Computed values

With r2SCAN, we obtain for Fe3Co8Ga5 (R-3m) a mean Fe Bader volume of 10.6 Å³, a mean Co Bader volume of 11.8 Å³ and a mean Ga Bader volume of 11.6 Å³.
With r2SCAN+U, we obtain for NaAgMn2Cl6 (R3, No. 146) a mean Na Bader volume of 9.3 Å³, a mean Ag Bader volume of 20.9 Å³, a mean Mn Bader volume of 11.5 Å³ and a mean Cl Bader volume of 28.9 Å³.
Calculations on La3Ni6Ga2 (Im-3m, No. 229) with r2SCAN yield a mean La Bader volume of 22.2 Å³, a mean Ni Bader volume of 14.3 Å³ and a mean Ga Bader volume of 17.2 Å³.
With r2SCAN, we obtain for Zr6MnSi2 (P-62m, No. 189) a mean Zr Bader volume of 17.3 Å³, a mean Mn Bader volume of 22.6 Å³ and a mean Si Bader volume of 25.8 Å³.
With r2SCAN+rVV10, we obtain for BiInS2 (R-3m, No. 166) a mean Bi Bader volume of 22.7 Å³, a mean In Bader volume of 25.3 Å³ and a mean S Bader volume of 27.1 Å³.
Calculations on Sr3Y2UP6 (C2/m, No. 12) with r2SCAN+rVV10 yield a mean Sr Bader volume of 19.1 Å³, a mean Y Bader volume of 15.4 Å³, a mean U Bader volume of 19.3 Å³ and a mean P Bader volume of 32.6 Å³.
Calculations on TiTa2W8 (C2/m, No. 12) with r2SCAN yield a mean Ti Bader volume of 9.6 Å³, a mean Ta Bader volume of 14.7 Å³ and a mean W Bader volume of 17.4 Å³.
Calculations on Hf2Ir (I4/mcm, No. 140) with r2SCAN yield a mean Hf Bader volume of 16.8 Å³ and a mean Ir Bader volume of 25.8 Å³.